compound  symmetry  case  method  remark  result
TiN  #225  under uniaxial compression along [110], all other stress components relaxed  r2SCAN  past the first instability in r2SCAN  compressive load per unit instantaneous area at 26% axial shortening 137.7 GPa; compressive load per unit instantaneous area at 26.5% axial shortening 134.4 GPa; compressive load per unit instantaneous area at 27% axial shortening 127.4 GPa; compressive load per unit instantaneous area at 28% axial shortening 126.7 GPa
amorphous In-Ga-Zn oxide (In:Ga:Zn = 1:4:1)  -  H atom (neighbours Ga at 1.54 Å (which has 3 O); nearest O at 2.31 and 2.63 Å) at an O vacancy holding one H (charge -1; as H on metal; the missing O was bonded to 1 In and 2 Ga; nearest metals Ga at 1.5 Å, In at 1.6 Å, Ga at 2.3 Å, Ga at 3.3 Å and Zn at 3.6 Å)  HSE06 on r²SCAN geometries  such values missed their lab check, which had only other elements; a learned potential made the glass; metals trap two of the electrons, and in HSE06 such forms are almost never as stable as charge +1  NQCC C_Q for ²H 0.079 MHz; electric-field-gradient (EFG) asymmetry η 0.09
substitutional Br at a top-layer Al site of the Al-terminated γ-TiAl(110) surface  -  planes indexed using the cell with four atoms  rev-vdW-DF2  -  height of Br relative to the top atomic plane of the clean surface 0.31 Å; distance of Br from the ideal lattice position 0.31 Å; shortest Br–Ti distance 2.91 Å; shortest Br–Al distance 2.94 Å; QTAIM charge of Br -0.75 e; largest shift in a host atom's position 0.14 Å
gaseous Hf(SiMe3)(OMe)3  -  name: trimethoxo(trimethylsilyl)hafnium  ωB97X-D3(BJ)  -  Hirshfeld charge on Hf 0.73 e; Hirshfeld charge on the trimethylsilyl ligand -0.14 e; net charge of each methoxo ligand from Hirshfeld analysis -0.20 e
adsorbed CCHCHC on Co(0001)  -  -  RPBE//rev-vdW-DF2  the same calculation in rev-vdW-DF2 missed its lab check  formation energy relative to CH4(g) and H2(g) 6.21 eV
Sc–N bond cleavage in Sc(OH)2(H2O)-NHSc(OH)2(H2O) (a cluster model of ScN) by HF in aqueous solution  -  1 M etchant, 3 more waters treated explicitly, bond from the metal to the incoming group forms first  r²SCAN-D4/SMD//B3LYP-D4  this method missed its lab check; the change with temperature is unreliable; the metal has fewer neighbors than in many solids, so may react far more easily than its film; the metal may hold too few waters; ωB97M-V's barriers on metals are below measured ones; forms with a further bridge, which can be much lower, were left out  common logarithm of the transition-state theory (TST) rate per bond per second in 1 molar etchant at 80 °C 4.4
V_O near the a-SiO2/β-Ga2O3(010) interface  -  0.8 Å into the β-Ga2O3 from interface 1, total charge +1, reaction: H in the O vacancy → the vacancy + H on a nearby anion  HSE06  one path at one site in one model; may include a change elsewhere in the stack; the products have a lower arrangement; not checked against measurements  ETS − EFS 1.04 eV; energy of the final state relative to the initial state 0.70 eV
gas-phase reaction In(dmamp) → In + dmamp  -  dmamp: 1-dimethylamino-2-methyl-2-propoxo  a collision-limit estimate on ωB97M(2)//PBE0-D3(BJ)  not checked against measurements; spin-orbit coupling is treated only roughly  log10 of an upper bound on the high-pressure rate constant in s⁻¹ at 200 °C -24.7; log10 of an upper bound on the high-pressure rate constant in s⁻¹ at 300 °C -17.4; log10 of an upper bound on the high-pressure rate constant in s⁻¹ at 400 °C -12.3
the gas-phase reaction SbH2I → SbH + HI  -  -  r²SCAN-D4//PBE0-D3(BJ)  not checked against measurements  enthalpy of reaction at 298 K 172.4 kJ/mol
amorphous Si3N4 surface with 4.3 NH2 nm⁻² and 4.3 NH nm⁻²  -  tris(acetylacetonato)ruthenium adsorbed, 2.33 nm² of surface per supercell  optB88-vdW//r²SCAN+rVV10  not checked against measurements; one patch of a glass that a learned potential made; the slab has a lower form  adsorption energy of the intact molecule, negative when bound -1.36 eV
4H-SiC  P63mc  Sc on Si's site, 4H polytype, quasi-cubic (k) Si site, charge -1, no free-carrier scattering, 1e20 defects/cm³, averaged over directions  r²SCAN + T-matrix and Boltzmann transport  this method missed its lab check on dopants that give free carriers; the defect's scattering is probably a little low  lattice contribution to the thermal conductivity at 200 K 374 W/m-K; lattice contribution to the thermal conductivity at 400 K 153 W/m-K; lattice contribution to the thermal conductivity at 600 K 101 W/m-K
wurtzite AlN with 33.3% Lu on the cation sublattice  -  (0001) film, equibiaxial strain -2%, one SQS realization (Al32Lu16N48), single polarization domain  PBEsol  not checked against measurements  e33 piezoelectric coefficient 1.64 C/m²; e31 piezoelectric coefficient -0.74 C/m²; e15 piezoelectric coefficient -0.47 C/m²; e31,eff of a substrate-clamped thin film -1.59 C/m²